the reaction RhO(acac)* → RhO* + acac* on Rh(100), acac: acetylacetonate by RPBE//rev-vdW-DF2 → activation energy (Ea) relative to the adsorbed reactant state 0.82 eV